First-principles data

Calculations on TiWAl6 (P4/mmm, no. 123) with PBEsol yield a density of states within about 0.4 eV of the Fermi energy of 0.364 states/eV per atom. Calculations on a neutral Li self-interstitial in hexagonal close-packed lithium (periodic cell with 48 atoms) with optB88-vdW yield a density of states within about 0.4 eV of the Fermi energy of 0.432 states/eV per atom. With revPBE, we obtain for Ge substituting for Al (next to 8 Al, 1 Nb and 3 Ta) in TaNbAl6 (C2/m, no. 12) (1/18 substitution) a density of states within about 0.4 eV of the Fermi energy of 0.203 states/eV per atom. With PBE, we obtain for HfW3Al2C2 (P3m1, no. 156) a density of states within about 0.4 eV of the Fermi energy of 0.426 states/eV per atom. Calculations on the tungsten mononitride(10-10) surface (P6_3mc, no. 186) (7.6 Å thin film) with LDA yield a density of states within about 0.4 eV of the Fermi energy of 0.576 states/eV per atom. Calculations on a neutral N interstitial in Ti (Fm-3m) (27-atom cell) with PBEsol yield a density of states within about 0.4 eV of the Fermi energy of 1.489 states/eV per atom. With TPSS, we obtain for a neutral C monovacancy (site 2 of 4) in Sn2Si3C4Ge (Cm, no. 8) (periodic cell with 30 atoms) a density of states within about 0.4 eV of the Fermi energy of 0.234 states/eV per atom. Calculations on Bi substituting for Sn (site 2 of 2) in TiSn2NbS8 (P3m1, no. 156) (1/6 substitution) with PBE+D3(BJ) yield a density of states within about 0.4 eV of the Fermi energy of 0.312 states/eV per atom.